First-principles data

Compound; Space group; Case; Functional; Result
InHgAg5Pd; P4/mmm, #123; -; PBEsol, quasi-harmonic to first order; "average linear thermal expansion coefficient at 300 K (PBEsol) 18.5 ppm/K; GGA-PBEsol mean Grüneisen coefficient at 300 K 2.73; PBEsol temperature derivative of pressure at constant volume at 300 K 6.45 MPa/K"
KBr2Cl; P4/mmm, #123; gap: HSE06, wavelength: 589, thickness: 500; r²SCAN+rVV10 with independent particles and HSE06's gap; independent-particle electronic dielectric constant 3.50
HfLuRbO4; P2/m, #10; -; r2SCAN meta-GGA; average volume per atom 17.9 Å^3/atom
KAsH2; P2_1/m, #11; -; r2SCAN meta-GGA; "calculated density 2.25 g/cm^3; cohesive energy per atom 2.39 eV atom⁻¹"
Mg3Pd; P63/mmc; -; r2SCAN meta-GGA; "fraction of incident solar radiation absorbed by a flat surface 23 %; plasmonic figure of merit −ε′/ε″ at 532 nm 0.91; R at 532 nm 63 %; visible light transmission (VLT) at 10 nm film thickness 38 %"
AuFeSe2; I-42d, #122; -; r2SCAN meta-GGA; net spin moment 0.00 μB/atom
2H-TaLiSe2; -; carriers: electrons; full matrix elements in PBEsol, on HSE06's bands; electron mobility μ_e (full matrix elements) 170 cm²/(V s)
antiperovskite Li3OCl; -; -; r²SCAN+rVV10; average volume per atom 11.3 Å^3/atom
ScTe2O5Cl; P-1, #2; -; r2SCAN meta-GGA; electronic contribution to the dielectric constant 4.15
K2MoO6C; C2, #5; -; r2SCAN meta-GGA; "highest Γ-point phonon frequency without LO–TO splitting 2390 cm^-1; frequency of the most intense Raman mode in the 700–1400 cm⁻¹ range 905 cm^-1; dS/dΩ of the strongest Raman line within 700–1400 cm⁻¹ 52.8 10⁻⁹ per cm and steradian; total Raman dS/dΩ (non-LO modes, 700–1400 cm⁻¹) 89.5 10⁻⁹ per cm and steradian; peak area of the strongest Raman mode in the 700–1400 cm⁻¹ region normalized to the area of the entire spectrum 17 %"
CdZnTe2; R3m; -; r²SCAN+rVV10; "lowest Γ-point optical vibrational wavenumber 33 cm^-1; maximum phonon frequency ω_max 195 cm^-1"
TiYGe; P4/nmm, #129; -; r²SCAN, from the Fermi surface; average plasma frequency 2.81 eV